{"compound": "reaction RuO(dmpd)* → Ru(dmpd)* + O* on Ru(10-11)", "system": "dmpd: 2,4-dimethylpentadienyl", "method": "r2SCAN+rVV10//rev-vdW-DF2", "remark": "the same calculation in rev-vdW-DF2 missed its lab check", "E_a from the adsorbed reactant [eV]": 0.20}
{"compound": "bare TiN(100)", "system": "Cl atom (bonded to Ti of the surface) of reacted Si(nPr)Cl3 (split into C3H7Cl2Si (on Ti) and Cl (on Ti)), coverage 0.86 per nm²", "method": "r2SCAN+rVV10", "remark": "other products may be lower", "bond length between adsorbate Cl and surface Ti [Å]": 2.36, "height relative to the topmost heavy atom of the surface before adsorption [Å]": 2.4}
{"compound": "TiSi", "space_group": "No. 62", "system": "W at the Ti position (W_Ti)", "method": "RPBE + defect scattering theory", "remark": "not checked against measurements; only the initial slope, as a whole at.% may add far less", "direction-averaged residual resistivity per atomic percent in the dilute limit [μΩ cm per at.%]": 23.5}
{"compound": "the Σ35 (513)[11-2] symmetric tilt grain boundary in diamond-cubic Ge", "method": "DFT (PBEsol)", "remark": "not checked against measurements", "work of separation per unit area [J m-2]": 1.99}
{"compound": "bare m-ZrO₂(1̄11) surface", "system": "reacted SiMe3Cl (split into C3H9Si (on O) and Cl (on Zr)), adsorbate coverage of 0.75 per nm²", "method": "r2SCAN on r2SCAN+rVV10 geometries", "remark": "other products may be lower", "vacuum level with the adsorbate relative to that of the adsorbate-free surface [eV]": -0.19}
{"compound": "non-crystalline TiO₂ with 4.1 surface OH groups per square nanometer", "system": "tricarbonyl(trimethylenemethane)ruthenium adsorbed on a full inhibitor layer of ethanol (bound by EtOH + OH* → C2H5O* + H2O; 4.1 per nm²), 1.46 nm² supercell, gas pressure 10 Pa", "method": "transition-state theory on HSE06-D3(BJ)//r2SCAN+rVV10", "remark": "not checked against measurements; one patch of a glass that a learned potential made; with estimated vibrations", "base-10 logarithm of the equilibrium fractional coverage of the intact adsorbate at 250 °C, without reactions": -7.1}
{"compound": "4H-SiC", "space_group": "P63mc", "system": "interstitial C next to interstitial C, 4H polytype, charge 0, Cs symmetry, local vibrational mode: the 3rd highest of 7, mainly a stretch of C-C", "method": "r2SCAN meta-GGA", "harmonic vibrational frequency shift on substituting ¹³C for both ¹²C atoms of the defect [cm-1]": -29.9, "harmonic frequency shift on substituting ¹³C for ¹²C at a neighbouring site 1.44 Å from the defect C atom [cm-1]": -17.7}
{"compound": "perovskite SrTiO₃ with 1 Ti replaced by Ta and 1 O by N in a supercell of 4 formula units", "system": "lowest-energy configuration found, zero stress, space group P4, pseudocubic axes with a ≤ b ≤ c", "method": "PBEsol on r2SCAN+rVV10 geometries", "remark": "not checked against measurements", "average BEC of N along a [e]": -2.34, "mean Born effective charge Z*_bb of N [e]": -2.34, "average Born effective charge of N along the c axis [e]": -7.26}
{"compound": "gas-phase reaction TaF → Ta + F", "method": "CCSD(T)//PBE0-D3(BJ)", "remark": "spin-orbit coupling is treated only roughly; the program warned about an electronic state", "bond dissociation enthalpy (BDE) at 298 K [kJ/mol]": 550.9}
{"compound": "Zr–O hydrolysis (cluster: Zr(OH)₂F-OZr(OH)₃, model for: ZrO₂, reagent and solvent: water)", "system": "hydrolytic cleavage in neat water with 3 additional explicit waters", "method": "B3LYP-D4/C-PCM", "remark": "this method missed its lab check; the metal has fewer neighbors than in many solids, so may react far more easily than its film; the metal may hold too few waters; ωB97M-V's barriers on metals are below measured ones; forms with a further bridge, which can be much lower, were left out", "Gibbs free energy rise ΔG (25 °C, between the two barrier-defining points of ωB97M-V) [kJ/mol]": 53.0}
{"compound": "amorphous InGaZnO₄ quenched at 3 K/ps", "system": "O atom (neighbours Ga at 1.81 Å (which has 4 O), Zn at 2.01 Å (4 O), In at 2.13 Å (5 O); 2.88 Å from the defect) at an O vacancy (charge 0; the missing O was bonded to 1 In and 2 Ga; nearest metals Ga at 1.5 Å, Ga at 1.7 Å, In at 2.4 Å, In at 3.2 Å and Ga at 3.6 Å)", "method": "r2SCAN with a full core hole", "remark": "such values missed their lab check; a learned potential made the glass", "E_onset(with defect) − E_onset(without defect) for the same atom's O K-edge absorption [eV]": -0.22, "shift of the intensity-weighted mean energy of the O K-edge absorption vs. the same atom with the defect absent [eV]": 0.01}
{"compound": "W(NtBu)2(NMe2)2 adsorbed on a free monolayer of h-BN", "system": "molecular adsorption, coverage 0.74 nm⁻²", "method": "RPBE-D3//r2SCAN+rVV10", "remark": "not checked against measurements", "adsorption energy (negative if bound) [eV]": -0.78}